* bixbyite In2O3 [Ia-3], N-on-O substitution (N_O), net magnetization 1 μB (q = +2), 0 μB (q = +1): HSE06 hybrid DFT (remark: one charge is never the lowest (negative U)) transition level above valence band (+2/+1) 1.54 eV, transition level below conduction band (+2/+1) 1.07 eV
* Ir_2 on H-terminated Si(100)-(2×1), one H per dimer atom, lowest-energy structure found, surface reactions included: DFT (PBEsol) (remark: the same calculation in r2SCAN+rVV10 missed its lab check; an atom lies within the surface; the lowest form lies wholly beneath the top layer; it reacts with the surface, and a lower structure may well be missing) binding energy per atom against isolated adatoms (positive if bound) 0.22 eV
* anatase TiO2 (I41/amd) with a 3.12% W fraction on the Ti sublattice (9.1×10²⁰ cm⁻³), periodically repeated neutral dopants, lattice constants fixed at the undoped r2SCAN values, no SOC: LAK on r2SCAN geometries (remark: not checked against measurements; the band is ill-defined at some k-points; the Fermi level is uncertain) Fermi level above the conduction band edge 0.453 eV
* cubic O3Sc2, vacancy–Zr complex (V_O–Zr_Sc), lowest-energy structure taken separately for each charge: HSE06 hybrid DFT (remark: the supercell may bias an open shell's anisotropy; not checked against measurements) slope of the formation energy with tensile biaxial strain in the (001) plane (charge 0, minimum over orientations) -37 meV/%, slope of the formation energy with tensile biaxial strain in the (001) plane (charge 0, maximum over orientations) -2 meV/%, slope of the formation energy with tensile strain under uniaxial stress along [110] (charge 0, minimum over orientations) -26 meV/%, slope of the formation energy with tensile strain under uniaxial stress along [110] (charge 0, maximum over orientations) 8 meV/%
* tungsten thermal ALD on the W(110) surface by alternating W(CO)6 and H2O2 pulses, doses: 10 Pa for 2 s then 100 Pa for 10 s, with 5 s purges: a mean-field microkinetic model on rev-vdW-DF2 (worse than guessing on published processes) (remark: this model missed its lab check; the model has no sink for the precursor's carbon, so any that stays limits growth; no sign that the precursor is stable; saturation is unsure, as dense layers rebuild the surface; rests on which adsorbates are assumed to crowd each other; the precursor may go on decomposing, so the real window may end far lower; the film may be impure) highest temperature of the ALD window (scanned from 50 to 400 °C) 400 °C
* adsorbate-free InN(10-10), reaction Zn(C2H5)2(g) → ZnC2H5* + C2H5* (dissociative adsorption; ZnC2H5 goes to the N atom and C2H5 to the In atom) at two bonded surface atoms (bare In and bare N), 1.61 nm² surface cell: r2SCAN+rVV10 (remark: not checked against measurements) adsorption energy before reaction (negative if bound) -1.75 eV, reaction energy (from the separated reactants to the product) -2.71 eV
* amorphous In-Zn mixed oxide with a molar In-to-Zn ratio of 2:1, Zn atom (bonded to 5 O; 3.85 Å from the defect) at an O vacancy holding two H (charge +2; as one H on metal and a hydroxyl; the missing O was bonded to 4 In; nearest metals In at 1.9 Å, In at 2.0 Å, In at 2.4 Å, In at 2.6 Å and In at 3.3 Å): HSE06 on r2SCAN geometries (remark: such values missed their lab check; a learned potential made the glass; includes a lasting rearrangement of the glass) quadrupole coupling C_Q of ⁶⁷Zn -15.9 MHz
* amorphous In-Zn oxide (In:Zn = 1:3), O atom (bonded to 2 In and 2 Zn; 2.65 Å from the defect) at interstitial H (charge -1; as H on metal; nearest metals Zn at 1.7 Å, Zn at 1.8 Å, Zn at 2.4 Å, Zn at 3.0 Å and Zn at 3.3 Å): r2SCAN meta-GGA (remark: not checked against measurements; a learned potential made the glass; it may ionize in a larger cell; usually not the lowest form at this charge; without the cell's charged background, about 0.2 eV higher per unit of positive charge; with the core hole its sign may differ) initial-state O 1s binding-energy shift (relative to its element's mean in the defect-free film) 0.07 eV, initial-state O 1s binding-energy shift (relative to the same atom without the defect) 0.02 eV
* a-In–Ga–Zn–O with cation ratio In:Ga:Zn = 3:1:1, O atom (bonded to 2 In and 2 Zn; 3.13 Å from the defect) at an O vacancy (charge 0; the missing O was bonded to 3 In and 1 Zn; nearest metals In at 2.0 Å, In at 2.1 Å, Zn at 2.5 Å, In at 2.7 Å and Zn at 2.9 Å): r2SCAN meta-GGA (remark: not checked against measurements; a learned potential made the glass; it may ionize in a larger cell; with the core hole its sign may differ) initial-state O 1s binding-energy shift (relative to its element's mean in the defect-free film) 0.53 eV, initial-state O 1s binding-energy shift (relative to the same atom without the defect) 0.18 eV
* reactant complex of the gas-phase oxidative addition Rh(Me-amd)(CO)2 + N2H4 → Rh(Me-amd)(NH2)2(CO)2, singlet; Me-amd: N,N'-dimethylacetamidinate: ωB97M-V//ωB97X-D3(BJ) (remark: not checked against measurements) enthalpy at 298 K relative to the separated reactants -23.1 kJ/mol
* AlSc [Pm-3m], vacancy-assisted Ta migration, on the Sc sublattice, in a pair with one Sc vacancy: r2SCAN meta-GGA (remark: this method missed its lab check) activation energy of diffusion at a fixed vacancy concentration 1.68 eV
* Ru [P6_3/mmc], random distribution of F on the Ru sublattice, c = 3.1/100 per lattice site: DFT (PBEsol) (remark: many defects may have changed form on relaxing) root-mean-square displacement of the atoms from their lattice sites 0.13 Å, largest principal strain against the perfect crystal at equal volume (in any cell, uncertain by up to 2 points) 0.2 %
* interstitial H in amorphous SnO2, mean over 3 sites with 3 Sn around the hydroxyl's O: HSE06 hybrid DFT (remark: a learned potential made the glass; not checked against measurements) lowest single-hop barrier (charge +1, the proton moves to another O) 0.68 eV
* luzonite Ga0.75Al0.25As, C-on-Ga substitution (C_Ga), ordered alloy: HSE06 hybrid DFT (remark: a charge may not be stable; this method missed its lab check) transition level above valence band (+1/0) 1.22 eV, transition level below conduction band (+1/0) 0.45 eV, transition level above valence band (0/-1) 1.37 eV, transition level below conduction band (0/-1) 0.30 eV
* ordered Mg0.125Zn0.875Se [F-43m], Ba-on-Zn substitution (Ba_Zn), ordered alloy, Wyckoff position 4b coordinated by 4 Se atoms at 2.47 Å on average, using elemental reservoirs: r2SCAN with HSE06 band edges (remark: not converged with the cell's size; not checked against measurements) formation energy with Fermi level in mid gap -0.95 eV, most stable charge with Fermi level in mid gap 0.00 e
* HfNF2/HfN(100) with mixed Hf/N termination: r2SCAN+rVV10//rev-vdW-DF2 (remark: the same calculation in rev-vdW-DF2 missed its lab check) formation energy (against Hf(s), HF(g), NH3(g) and H2(g)) -5.81 eV